Calculated properties

Compound; Symmetry; Theory; Calculated energy band gap [eV]; observed
dinickel silicide; I4/mmm; optB88-vdW; 0.00; Ni2Si (Pnma): band gap = 0 eV (metallic, no gap)